DFT results

| crystal | symmetry | method | result |
|---|---|---|---|
| rhombohedral Y₈NiSe₃S₄ | R-3m | r2SCAN | interband ε2 (3 eV) 4.2; interband ε2 (5 eV) 5.8 |
| monoclinic SrAsO₃ | Cm | r2SCAN | volume 16 Å³ per atom |
| tetragonal Hf₂Pd₉In | P4/mmm | r2SCAN | absorption of a small sphere in water (400 to 700 nm) 8.8 μm²/μm³; absorption of a small sphere in water (700 to 1350 nm) 2.6 μm²/μm³ |
| Sn3O2F2 | Pnma | r2SCAN+rVV10 shifted to the HSE06 gap | onset of direct absorption at 1 per μm 3.44 eV; calculated onset above band gap 0.23 eV; onset of direct absorption at 10 per μm 3.61 eV; direct absorption at 589 nm 0.00 per μm; efficiency of an ideal solar cell 0.5 μm thick by direct absorption 1.5 % |
| Y4SiTe2Se | P2/m | r2SCAN+rVV10 | states at Fermi level with spin-orbit coupling 0.36 per eV per atom |
| rhombohedral YPt₈Ag₃ | R3m | r2SCAN | interband ε2 (3 eV) 11; interband ε2 (5 eV) 6.5 |
| TiGeO4 | I-4m2 | r2SCAN | field gradient Vzz (Ti) 0.43 ×10²¹ V/m²; field gradient's asymmetry (Ti) 0.00; quadrupole coupling size (Ti) 2.58 MHz; highest NQR line (Ti) 0.552 MHz; field gradient Vzz (Ge) -0.80 ×10²¹ V/m²; field gradient's asymmetry (Ge) 0.00 |
| trigonal CsLiTcBr₆ | P312 | r2SCAN+rVV10 shifted to the HSE06 gap | refractive index at long wavelengths 1.93; electronic permittivity 3.71; refractive index at 589 nm 2.04; birefringence at long wavelengths 0.029; birefringence at 589 nm 0.060; Abbe number 8.4 |
| tetragonal TiPdAl₂ | P4/mmm | r2SCAN | mean Bader basin volume (Ti) 13.1 Å³; mean Bader basin volume (Pd) 22.0 Å³; mean Bader basin volume (Al) 12.7 Å³ |
| monoclinic Mg₂Ag₅ | C2/c | r2SCAN | bulk modulus 84 GPa |
| rhombohedral MgMnSe₂ | R3m | r2SCAN+rVV10 | electron effective mass 2.00 electron masses |
| CsEuSiS4 | P212121 | r2SCAN+rVV10 | mean Bader basin volume (Cs) 38.4 Å³; mean Bader basin volume (Eu) 18.0 Å³; mean Bader basin volume (Si) 5.4 Å³; mean Bader basin volume (S) 32.4 Å³ |
| monoclinic Hg₂SiF₅ | Cm | r2SCAN+rVV10 | bulk modulus 23 GPa |
| cubic SrCu₄Au₃O₁₂ | Im-3 | r2SCAN | magnetisation 0.049 T; spin polarisation at Fermi level -54 % |
| orthorhombic AlSnO(BO₃) | Pnma | r2SCAN | distance to the next valence band 0.23 eV |
| trigonal SrMgZn₂Al₂ | P-3m1 | r2SCAN | nearest neighbours (Zn–Al) 2.56 Å; nearest neighbours (Mg–Al) 2.96 Å; nearest neighbours (Sr–Zn) 3.42 Å |
| rhombohedral Zr₂V₁₇ | R-3m | r2SCAN | mean Bader charge (Zr) 1.40 e; mean Bader charge (V) -0.16 e |
| monoclinic KNaZnH₄ | P2₁/m | r2SCAN | quadrupole coupling size (Na) 1.57 MHz; highest NQR line (Na) 0.805 MHz; field gradient Vzz (Zn) 1.51 ×10²¹ V/m²; field gradient's asymmetry (Zn) 0.54; quadrupole coupling size (Zn) 4.46 MHz; highest NQR line (Zn) 1.27 MHz |
| monoclinic K₂Mg₃H₈ | C2/m | r2SCAN | nearest neighbours (Mg–H) 1.93 Å; nearest neighbours (K–H) 2.54 Å |
| tetragonal HfNiPtCu | I-4m2 | r2SCAN | interband ε2 (0.5 eV) 1.6; interband ε2 (0.75 eV) 2.8; interband ε2 (1 eV) 11; interband ε2 (1.25 eV) 29; interband ε2 (1.5 eV) 27; interband ε2 (2 eV) 23 |
| monoclinic Ba₅Au₂O₂ | C2/m | r2SCAN+rVV10 | mean Bader basin volume (Ba) 30.0 Å³; mean Bader basin volume (Au) 46.3 Å³; mean Bader basin volume (O) 17.7 Å³ |
| ScIrGe | Pnma | r2SCAN | shear modulus 77.8 GPa; Young's modulus 202 GPa; Poisson ratio 0.30; density 10.3 g/cm³; hydrostatic bulk modulus 163 GPa; universal anisotropy index 0.26 |
| orthorhombic FrHgCmSe₃ | Cmcm | HSE06 | calculated least direct gap 2.22 eV; calculated band gap with spin-orbit coupling 2.05 eV |
| orthorhombic RbFeTiS₃ | Cmcm | r2SCAN | electron mass (along a) 0.67 m_e; electron mass (along c) 3.5 m_e; electron mass (along b) 9.5 m_e |